Calculated properties

Sr2BiNbO6 (space group Pmm2), constrained to the Ba2BiNbO6 lattice
functional: PBE
calculated smallest direct gap: 2.076 eV

CsRbH2 (space group P4/mmm)
functional: PBEsol
calculated smallest direct gap: 2.756 eV